First-principles data

Compound & Symmetry & System & Functional & Calculated band-gap energy [eV] & lab value \\
\hline
TiRhAs & F-43m & +1% uniaxial strain along [111] & B1WC & 1.74 & - \\
AsBiLu2 & R-3m & +2.4% biaxial strain in the (0001) plane & HISS & 0.00 & - \\
Al2NP & P3m1 & - & LDA (VWN) & 0.00 & - \\
B2Mo2Pt & Immm & - & HSE & 0.00 & - \\
CuHfPtZn & F-43m & - & r²SCAN & 0.00 & - \\
AlN7Sc6 & R-3 & - & r2SCANh & 1.18 & - \\
Cl7RbSc2 & Cmmm & -3% biaxial strain in the (001) plane & GW (G0W0@HSE06) & 5.37 & - \\
Hf3STe5 & P3m1 & - & rVV10 & 0.00 & - \\
KLaSe2 & R-3m & on the lattice of KSmSe2 & HISS & 3.15 & - \\
SiZr2 & I4/mcm & +0.8% biaxial strain in the (001) plane & HSE & 0.00 & unstrained SiZr2 (tetragonal, I4/mcm): band gap 0 eV (metallic, no gap) \\
ZnZr3 & Pmm2 & - & HSE & 0.00 & - \\
TiRu2MoN4 & P3m1 & - & MS-B86bl & 0.00 & - \\
GePd2Si & P4mm & - & HSE & 0.00 & - \\
MgHg2ZnTe2S2 & Fmm2 & - & DD-r2SCANH & 1.12 & - \\
BiO6Pb2Y & C2/m & - & r²SCAN & 1.87 & - \\
Al4NPAs2 & P-42m & +1% biaxial strain in the (001) plane & HSE & 0.69 & - \\
Cd3MgTe4 & P3m1 & - & DD-RSH-CAM+SOC & 1.92 & - \\
In3Zr & I4/mmm & +2.4% biaxial strain in the (001) plane, other dimensions held & r²SCAN & 0.00 & - \\
Al5Sb3Se3 & Pmm2 & on the lattice of Al5As3Se3 & DFT-LDA & 0.00 & - \\
Al3CoCuNi & P3m1 & +1.6% biaxial strain in the (11-20) plane, other dimensions held & GGA-PBEsol & 0.00 & - \\
LaLi2LuTe4 & P2/m & - & DFT-LDA & 1.04 & - \\
MgS6V2 & C2/m & +1.5% biaxial strain in the (001) plane & HSE & 1.45 & - \\
FeIrLaSi2 & I-4m2 & - & PBEsol+DMFT & 0.00 & - \\
AgCuSSiTe3Zn & P1 & - & HSE & 1.15 & - \\